triclinic FeTiF8 (space group P-1) by r2SCAN+U+rVV10 → E_form -2.80 eV per atom
tetragonal ordered AuI0.5Br0.5 (space group P-421m) by DD-r2SCANH with spin-orbit coupling → computed E_gap 2.53 eV
hexagonal La5NiPb3 (space group P63/mcm) by DFT (r2SCAN) → average volume per atom 32.2 Å³/atom
orthorhombic KAgO2 (space group Cmcm), temperature: 300 by Boltzmann equation in PET-MAD, on a structure that the potential relaxed and DFT didn't → off-diagonal fraction κ_OD/κ_L at 300 K (phonon Boltzmann transport, MLFF) 5 %, τ_4ph⁻¹/τ_tot⁻¹ for heat-carrying phonons at T = 300 K (machine-learned potential, Boltzmann equation) 16 %, mean free path above which phonons carry half of the heat at 300 K (Boltzmann transport, machine-learned potential) 8.5 nm
Cs2ScAlS4 (space group C2/c), gap: HSE06, wavelength: 589, thickness: 500 by DFT (r2SCAN) → computed Kane energy E_P of the lowest direct interband transition 0.01 eV
hexagonal CaNi3In2 (space group P6/mmm) by DFT (r2SCAN) → average volume per atom 17.4 Å³/atom
Mg3NiO4 (space group I4/mmm) by r2SCAN+U+rVV10 → average volume per atom 9.2 Å³/atom
Ca3AlP3 (space group Pnma) by r2SCAN+rVV10 → density 2.53 g/cm³, energy above the convex hull of competing phases -30 meV/atom, cohesive energy per atom 4.29 eV per atom